rev-vdW-DF2 run on elementary step Al(CH3)2Cl* + NiCl2* → Al(CH3)2Cl2* + NiCl* on Al/Ni-terminated NiAl(110) (remark: this method missed its lab check; further bonds break past the saddle) finished: activation barrier from the separately adsorbed reactants = 0.25 eV
RPBE//rev-vdW-DF2 run on CH3C(O)2CHC(CH3)O + O → CH3C(O)2CHC(CH2)O + OH reaction with all species adsorbed on Ir(100) finished: activation barrier from the separately adsorbed reactants = 0.73 eV
optB88-vdW//rev-vdW-DF2 run on the reaction Ru(cymene)(chd)* + O* → Ru(cyclo[CH2CHCHCHCHCH])(cymene)* + OH* on Ru(0001) precovered with 7.5 O per nm², 1.59 nm² cell, chd: 1,3-cyclohexadiene, cymene: p-cymene (remark: the same calculation in rev-vdW-DF2 missed its lab check on clean surfaces' barriers; includes a transfer of charge that depends on the cell, and is probably overstated) finished: activation barrier from the separately adsorbed reactants = 0.61 eV
r²SCAN+rVV10//rev-vdW-DF2 run on the reaction HfCp(NH)Cl3* + H* → HfCp(NH)Cl2* + HCl* on Hf/N-terminated HfN(100) (remark: the same calculation in rev-vdW-DF2 missed its lab check; only an estimate, as no saddle converged; a reactant or product has no intact minimum) finished: activation barrier from the separately adsorbed reactants = 3.83 eV
rev-vdW-DF2 run on CH3C(O)2CHC(CH3)O + O → CH3C(O)2CHC(CH2)O + OH reaction with all species adsorbed on Rh(100) (remark: this method missed its lab check; a lower path, on which other bonds change too, may exist) finished: activation barrier from the separately adsorbed reactants = 0.84 eV
optB88-vdW//rev-vdW-DF2 run on the reaction Ni(dmap)* + H* → Ni* + Hdmap* on Al-terminated Ni2Al3(10-11), Hdmap: 1-dimethylamino-2-propanol, dmap: 1-dimethylamino-2-propoxide (remark: the same calculation in rev-vdW-DF2 missed its lab check; the saddle is only one stage's, and another may be higher; DFT didn't follow the whole path) finished: activation barrier from the separately adsorbed reactants = 2.31 eV
RPBE//rev-vdW-DF2 run on MoOCl4* + SiI3* → MoOCl3* + SiClI3* on Mo5Si3(110) (Si termination) (remark: a much lower path may exist; the path's real top is probably higher; only an estimate, as no saddle converged) finished: activation barrier from the separately adsorbed reactants = 1.70 eV
optB88-vdW//rev-vdW-DF2 run on the reaction Zn(C2H5)* + H* → Zn* + C2H6* on Pt(111) (remark: the same calculation in rev-vdW-DF2 missed its lab check) finished: activation barrier from the separately adsorbed reactants = 0.90 eV
RPBE//rev-vdW-DF2 run on WF6(a) + SiH3(a) → WF5(a) + SiH3F(a) on a W(110) surface (remark: an adsorbed state has a lower form, perhaps behind a barrier; DFT didn't follow the whole path) finished: activation barrier from the separately adsorbed reactants = 0.08 eV
r²SCAN+rVV10//rev-vdW-DF2 run on reaction MoH2Cp2* + H* → MoHCp2* + H2* on Mo(110) (remark: the same calculation in rev-vdW-DF2 missed its lab check; an adsorbate's ring lies on the surface, and has nearly left its metal; the barrier may be far too high, as the path may not begin at the reactant's lowest pose; probably too high; only an estimate, as no saddle converged) finished: activation barrier from the separately adsorbed reactants = 3.14 eV
rev-vdW-DF2 run on Langmuir–Hinshelwood step MoO2Br2* + Si* → MoO2Br* + SiBr* on Si-precovered (17.7 Si per nm²), Si-terminated Mo3Si(110), surface cell area 1.35 nm² (remark: this method missed its lab check on clean surfaces' barriers; the surface itself rearranges; an adsorbed state may be short-lived; the layer rearranges into a higher form than its reference, and a lower one may exist; the search may have missed a lower arrangement of the layer; a lower path, on which other bonds change too, may exist; a lower minimum lies just before the saddle) finished: activation barrier from the separately adsorbed reactants = 0.28 eV
rev-vdW-DF2 run on the reaction H2O2* + Cl* → OOH* + HCl* on Co(0001) (remark: this method missed its lab check; only an estimate, as no saddle converged; a reactant or product has no intact minimum) finished: activation barrier from the separately adsorbed reactants = 1.15 eV
optB88-vdW//rev-vdW-DF2 run on reaction SiH4* + F* → SiH3* + HF* on Si-terminated PtSi(011) (axes b < a < c) precovered with 5.1 F per nm², surface cell area 1.58 nm² (remark: the same calculation in rev-vdW-DF2 missed its lab check on clean surfaces' barriers; it may split as it lands; the surface itself rearranges; the barrier may be too high, as the path starts above the reactants' lowest state) finished: activation barrier from the separately adsorbed reactants = 2.08 eV
r²SCAN+rVV10//rev-vdW-DF2 run on SiH4* + Br* → SiH3* + HBr* on Mo/Si-terminated tetragonal MoSi2(110) (remark: the same calculation in rev-vdW-DF2 missed its lab check; the top lies below the separated reactants or products) finished: activation barrier from the separately adsorbed reactants = 1.33 eV
RPBE//rev-vdW-DF2 run on Hf(CH3) + H → Hf + CH4, all adsorbed, on Si-terminated HfSi(210) (axes b < c < a) (remark: the saddle is only one stage's, and another may be higher; a lower minimum lies just before the saddle; DFT didn't follow the whole path) finished: activation barrier from the separately adsorbed reactants = 0.61 eV
rev-vdW-DF2 run on reaction Cu(acac)2* + H* → Cu(acac)* + Hacac* on Al/Cu-terminated θ-CuAl2(101), Hacac: acetylacetone (enol), acac: acetylacetonate (remark: this method missed its lab check; the path may rise further; the barrier may be far too high, as the path may not begin at the reactant's lowest pose; only an estimate, as no saddle converged) finished: activation barrier from the separately adsorbed reactants = 1.34 eV